First-principles data

When magnesium germanium phosphide (R3m) is calculated with r2SCAN meta-GGA, the calculated E_gap is 0.00 eV. Experiment gives MgGeP2 (sphalerite, F-43m) a band gap of 2.0 eV.